Ta at the coincidence interface of Ir(111) with β-Si3N4(0001), most stable site, one solute atom per 1.60 nm², matched at 25:3 surface cells, rotated by 30°, Si3N4 strained by 3.2% and 3.2% by r2SCAN (remark: an idealized interface, with no sites tried inside the Si3N4) => shortest Ta–N interatomic distance involving the solute 1.99 Å, shortest Ta–Ir interatomic distance involving the solute 2.58 Å, shortest Ta–Si interatomic distance involving the solute 2.72 Å, Ta solute charge from Bader analysis 1.94 e, local magnetic moment of the Ta solute from Hirshfeld analysis 0.00 μ_B, tantalum solute atomic volume from Voronoi analysis 14.3 Å³